Computed values

Crystal	Space group	Method	Mean distance from the Nb site to its 6 nearest neighbours [Å]
SnNbPt2Se8	P2/m	r2SCAN+rVV10	2.615
NbV3O8	P2/m	DFT (PBEsol)	1.979